Computed values

Heusler TiFe2Sn (space group Fm-3m), -2.4% biaxial strain in the (001) plane by AM05 → mean density of states in a window of roughly ±0.2 eV centred on EF 0.290 states/eV per atom, average Fermi velocity 1.674 10⁵ m/s